Computed values

A calcium atom occupying a lead lattice site (CaPb) in lead zirconium oxide PbZrO₃ in Pbam, No. 55 (on the 4h site with 8 O neighbours at a mean 2.73 Å) was studied in HSE, where its distance from the Ca atom to its nearest neighbour, O (charge +2) equals 2.42 Å, its displacement of the Ca atom from the lattice site (charge +2) equals 0.19 Å, its distance from the Ca atom to its nearest neighbour, O (charge 0) equals 2.42 Å, its displacement of the Ca atom from the lattice site (charge 0) equals 0.11 Å, its distance from the Ca atom to its nearest neighbour, O (charge -2) equals 2.30 Å and its displacement of the Ca atom from the lattice site (charge -2) equals 0.10 Å. Within HSE, a calcium atom occupying a silicon lattice site (CaSi) in Si₂ON₂ in Cmc2₁, No. 36 (remark: this charge state isn't settled) is found to have a distance from the Ca atom to its nearest neighbour, O (charge -1) of 2.05 Å, a displacement of the Ca atom from the lattice site (charge -1) of 1.81 Å, a distance from the Ca atom to its nearest neighbour, O (charge -2) of 2.05 Å and a displacement of the Ca atom from the lattice site (charge -2) of 0.44 Å. Within r²SCAN, Ca on Cu's site in Cu2O in Pn-3m is found to have a distance from the Ca atom to its nearest neighbour, O (charge +1) of 2.21 Å and a displacement of the Ca atom from the lattice site (charge +1) of 1.01 Å. Within DD-RSH-CAM, Ca on Dy's site in Dy2O3 in Ia-3 (on the 8a site with 6 O neighbours at a mean 2.28 Å) is found to have a distance from the Ca atom to its nearest neighbour, O (charge +2) of 2.19 Å, a displacement of the Ca atom from the lattice site (charge +2) of 0.39 Å, a distance from the Ca atom to its nearest neighbour, O (charge +1) of 2.20 Å, a displacement of the Ca atom from the lattice site (charge +1) of 0.33 Å, a distance from the Ca atom to its nearest neighbour, O (charge 0) of 2.25 Å and a displacement of the Ca atom from the lattice site (charge 0) of 0.11 Å. A calcium atom occupying an indium lattice site (CaIn) in zinc indium gallium oxide ZnInGaO₄ in R3m, No. 160 was studied in r²SCAN, where its distance from the Ca atom to its nearest neighbour, O (charge 0) equals 2.30 Å, its displacement of the Ca atom from the lattice site (charge 0) equals 0.02 Å, its distance from the Ca atom to its nearest neighbour, O (charge -1) equals 2.32 Å and its displacement of the Ca atom from the lattice site (charge -1) equals 0.00 Å.